First-principles data

encounter complex for gas-phase conversion of WBr5 and TiCl4 into WBr4Cl and TiBrCl3 by ligand exchange, doublet state; ωB97X-D3(BJ); Ti-Br distance (bond that the reaction forms) 3.85 Å; Ti-Br Mayer bond order (bond that the reaction forms) 0.02